According to DFT (r2SCAN), a Zn atom (bonded to 3 O and 1 H; to 5 O without the defect; 1.74 Å from the defect) at an O vacancy holding one H (charge -1; as H on metal; the missing O was bonded to 1 In and 3 Zn; nearest metals Zn at 1.5 Å, Zn at 2.0 Å, Zn at 2.1 Å, In at 2.1 Å and In at 3.5 Å) in amorphous In-Zn oxide (In:Zn = 1:3) (remark: such values missed their lab check; a learned potential made the glass; it may ionize in a larger cell; metals trap two of the electrons, and in HSE06 such forms are almost never as stable as charge +1) has a C_Q(⁶⁷Zn) of -15.5 MHz and a quadrupole asymmetry parameter η of 0.88.
At the r2SCAN with semicore states level, a Zn atom (bonded to 3 O at 1.81 to 2.04 Å) in a-InGaZnO4 (low density, 5.53 g/cc) (defect-free, melt-quenched sample 3) (remark: such values missed their lab check; a learned potential made the glass) shows a C_Q(⁶⁷Zn) of 55.7 MHz.
According to r2SCAN with semicore states, a Zn atom (bonded to 4 O at 1.91 to 2.07 Å) in amorphous In-Zn oxide (In:Zn = 1:5) (defect-free, quenched sample 2) (remark: such values missed their lab check; a learned potential made the glass) has a C_Q(⁶⁷Zn) of 25.5 MHz.
At the HSE06 on r2SCAN geometries level, a Zn atom (bonded to 4 O; 2.67 Å from the defect) at interstitial H (charge +1; as a hydroxyl; nearest metals Zn at 2.4 Å, Zn at 2.6 Å, Zn at 2.6 Å, Zn at 2.6 Å and Zn at 2.7 Å) in amorphous GaZnO_x (Ga/Zn = 1/5) (remark: such values missed their lab check; a learned potential made the glass) shows a C_Q(⁶⁷Zn) of -30.1 MHz.
According to DFT (r2SCAN), a Zn atom (bonded to 3 O; 3.95 Å from the defect) at an O vacancy (charge +2; the missing O was bonded to 2 Ga and 1 Zn; nearest metals Ga at 1.7 Å, Zn at 1.9 Å, Ga at 1.9 Å, Zn at 3.3 Å and In at 3.3 Å) in a-InGaZnO (In:Ga:Zn = 1:1:2) (remark: such values missed their lab check; a learned potential made the glass; the structure isn't a minimum in HSE06; includes a lasting rearrangement of the glass) has a C_Q(⁶⁷Zn) of 47.1 MHz and a quadrupole asymmetry parameter η of 0.18.
According to HSE06 on r2SCAN geometries, a Zn atom (bonded to 4 O at 1.87 to 2.08 Å) in amorphous GaZnO_x (Ga/Zn = 2/1) (defect-free, melt-quenched sample 2) (remark: such values missed their lab check; a learned potential made the glass) has a C_Q(⁶⁷Zn) of 25.9 MHz.
At the HSE06 on r2SCAN geometries level, a Zn atom (bonded to 4 O; to 3 O without the defect; 3.50 Å from the defect) at an O vacancy (charge +2; the missing O was bonded to 2 Ga and 1 Zn; nearest metals Ga at 1.9 Å, Ga at 2.0 Å, Zn at 2.2 Å, Zn at 3.1 Å and Ga at 3.2 Å) in amorphous GaZnO_x (Ga/Zn = 1/1) (remark: such values missed their lab check; a learned potential made the glass; the sign means little, as η is near 1) shows a C_Q(⁶⁷Zn) of -33.3 MHz.
According to r2SCAN with semicore states, a Zn atom (bonded to 5 O at 1.95 to 2.14 Å) in amorphous GaZnO_x (Ga/Zn = 5/1) (defect-free, melt-quenched sample 2) (remark: such values missed their lab check; a learned potential made the glass) has a C_Q(⁶⁷Zn) of 28.7 MHz.
At the HSE06 on r2SCAN geometries level, a Zn atom (bonded to 4 O; to 5 O without the defect; 2.51 Å from the defect) at an O vacancy holding one H (charge -1; as H on metal; the missing O was bonded to 1 In, 2 Ga and 1 Zn; nearest metals Ga at 1.8 Å, In at 2.0 Å, In at 2.2 Å, Zn at 2.5 Å and In at 3.2 Å) in amorphous In-Ga-Zn oxide (In:Ga:Zn = 1:2:1) (remark: such values missed their lab check; a learned potential made the glass; the structure isn't a minimum in HSE06; metals trap two of the electrons, and in HSE06 such forms are almost never as stable as charge +1) shows a C_Q(⁶⁷Zn) of 21.0 MHz.
At the LAK on r2SCAN geometries level, a Zn atom (neighbours O at 1.86, 1.86 and 2.01 Å; nearest metal In at 3.02 Å; 2.51 Å from the defect) at an O vacancy (charge +2; the missing O was bonded to 3 In and 1 Zn; nearest metals In at 2.4 Å, In at 2.4 Å, In at 2.5 Å, Zn at 2.5 Å and Zn at 3.2 Å) in a-InGaZnO (In:Ga:Zn = 4:1:1) (remark: such values missed their lab check; a learned potential made the glass) shows a C_Q(⁶⁷Zn) of 49.3 MHz and a quadrupole asymmetry parameter η of 0.69.
According to LAK on r2SCAN geometries, a Zn atom (bonded to 4 O; 3.90 Å from the defect) at an O vacancy holding one H (charge -1; as H on metal; the missing O was bonded to 2 In, 1 Ga and 1 Zn; nearest metals In at 2.1 Å, Zn at 2.1 Å, Ga at 2.1 Å, In at 2.2 Å and Zn at 3.3 Å) in a-InGaZnO (In:Ga:Zn = 2:1:3) (remark: such values missed their lab check; a learned potential made the glass; metals trap two of the electrons, and in HSE06 such forms are almost never as stable as charge +1; includes a lasting rearrangement of the glass) has a C_Q(⁶⁷Zn) of 27.9 MHz.
At the LAK on r2SCAN geometries level, a Zn atom (bonded to 4 O at 1.89 to 2.25 Å) in a-InGaZnO (In:Ga:Zn = 2:1:1) (defect-free, melt-quenched sample 7) (remark: such values missed their lab check; a learned potential made the glass) shows a C_Q(⁶⁷Zn) of -34.5 MHz.
At the LAK on r2SCAN geometries level, a Zn atom (bonded to 5 O; 3.36 Å from the defect) at an O vacancy (charge +2; the missing O was bonded to 3 In and 2 Zn; nearest metals Zn at 2.2 Å, In at 2.4 Å, In at 2.4 Å, Zn at 2.4 Å and In at 2.6 Å) in amorphous InZnO_x (In/Zn = 1/2) (remark: such values missed their lab check; a learned potential made the glass) shows a C_Q(⁶⁷Zn) of 17.5 MHz.
According to DFT (r2SCAN), a Zn atom (bonded to 4 O; 3.67 Å from the defect) at an O vacancy (charge 0; the missing O was bonded to 3 In and 1 Zn; nearest metals In at 1.9 Å, In at 2.2 Å, Zn at 2.3 Å, In at 2.3 Å and Zn at 3.2 Å) in a-InGaZnO (In:Ga:Zn = 4:2:3) (remark: such values missed their lab check; a learned potential made the glass; it may ionize in a larger cell) has a C_Q(⁶⁷Zn) of 15.6 MHz and a quadrupole asymmetry parameter η of 0.77.
According to HSE06 on r2SCAN geometries, a Zn atom (neighbours O at 1.88, 1.89 and 1.93 Å; nearest metal Ga at 2.91 Å; 2.44 Å from the defect) at interstitial H (charge +1; as a hydroxyl; nearest metals Ga at 2.4 Å, Zn at 2.4 Å, Zn at 2.4 Å, Zn at 2.7 Å and Zn at 2.9 Å) in amorphous GaZnO_x (Ga/Zn = 1/2) (remark: such values missed their lab check; a learned potential made the glass; includes a lasting rearrangement of the glass) has a C_Q(⁶⁷Zn) of 50.9 MHz and a quadrupole asymmetry parameter η of 0.41.
According to r2SCAN with semicore states, a Zn atom (bonded to 4 O at 1.88 to 2.27 Å) in a-InGaZnO (In:Ga:Zn = 5:1:3) (defect-free, melt-quenched sample 2) (remark: such values missed their lab check; a learned potential made the glass) has a C_Q(⁶⁷Zn) of 42.9 MHz.
At the HSE06 on r2SCAN geometries level, a Zn atom (neighbours O at 1.94, 1.95 and 2.14 Å; H at 1.67 Å; nearest metal Ga at 3.02 Å; 1.67 Å from the defect) at an O vacancy holding one H (charge +1; as H on metal; the missing O was bonded to 1 In, 1 Ga and 2 Zn; nearest metals Ga at 1.8 Å, Zn at 1.9 Å, In at 2.4 Å, Zn at 2.6 Å and Ga at 3.6 Å) in a-InGaZnO (In:Ga:Zn = 1:3:2) (remark: such values missed their lab check; a learned potential made the glass) shows a C_Q(⁶⁷Zn) of -18.8 MHz and a quadrupole asymmetry parameter η of 0.86.
At the LAK on r2SCAN geometries level, a Zn atom (bonded to 5 O; 3.06 Å from the defect) at interstitial H (charge -1; as a hydroxyl; nearest metals In at 2.2 Å, Zn at 2.4 Å, Zn at 2.5 Å, In at 2.5 Å and In at 2.9 Å) in amorphous In-Ga-Zn oxide (In:Ga:Zn = 5:1:6) (remark: such values missed their lab check; a learned potential made the glass; metals trap two of the electrons, and in HSE06 such forms are almost never as stable as charge +1; includes a lasting rearrangement of the glass) shows a C_Q(⁶⁷Zn) of 12.8 MHz.
According to HSE06 on r2SCAN geometries, a Zn atom (bonded to 4 O; 3.66 Å from the defect) at an O vacancy (charge +2; the missing O was bonded to 3 In; nearest metals In at 2.1 Å, In at 2.6 Å, In at 3.4 Å, In at 3.5 Å and In at 3.5 Å) in amorphous In-Zn oxide (In:Zn = 2:1) (remark: such values missed their lab check; a learned potential made the glass) has a C_Q(⁶⁷Zn) of -21.5 MHz.
According to LAK on r2SCAN geometries, a Zn atom (bonded to 4 O; 3.47 Å from the defect) at interstitial H (charge -1; as a hydroxyl; nearest metals Zn at 2.2 Å, In at 2.5 Å, In at 2.6 Å, Ga at 2.7 Å and Zn at 2.7 Å) in a-InGaZnO (In:Ga:Zn = 2:2:1) (remark: such values missed their lab check; a learned potential made the glass; metals trap two of the electrons, and in HSE06 such forms are almost never as stable as charge +1; includes a lasting rearrangement of the glass) has a C_Q(⁶⁷Zn) of -17.6 MHz.
At the LAK on r2SCAN geometries level, a Zn atom (bonded to 5 O; 2.60 Å from the defect) at interstitial H (charge +1; as a hydroxyl; nearest metals Zn at 2.4 Å, Ga at 2.4 Å, Ga at 2.5 Å, Ga at 2.5 Å and Zn at 2.6 Å) in a-InGaZnO (In:Ga:Zn = 1:3:6) (remark: such values missed their lab check; a learned potential made the glass; includes a lasting rearrangement of the glass) shows a C_Q(⁶⁷Zn) of 21.5 MHz.
According to HSE06 on r2SCAN geometries, a Zn atom (bonded to 4 O; 3.55 Å from the defect) at an O vacancy (charge +2; the missing O was bonded to 2 In and 1 Ga; nearest metals In at 2.3 Å, In at 2.4 Å, Ga at 2.6 Å, Zn at 3.4 Å and Ga at 3.5 Å) in a-InGaZnO (In:Ga:Zn = 3:1:2) (remark: such values missed their lab check; a learned potential made the glass; the sign means little, as η is near 1) has a C_Q(⁶⁷Zn) of -11.8 MHz.
According to HSE06 on r2SCAN geometries, a Zn atom (with a share of the trapped electrons; neighbours O at 1.98, 2.01 and 2.09 Å; nearest metal Zn at 2.57 Å; 4.43 Å from the defect) at interstitial H (charge -1; as a hydroxyl; nearest metals Zn at 2.5 Å, Zn at 2.5 Å, Zn at 2.5 Å, Zn at 2.6 Å and Zn at 3.1 Å) in a-InGaZnO (In:Ga:Zn = 1:1:4) (remark: such values missed their lab check; a learned potential made the glass; metals trap two of the electrons, and in HSE06 such forms are almost never as stable as charge +1) has a C_Q(⁶⁷Zn) of 17.5 MHz and a quadrupole asymmetry parameter η of 0.61.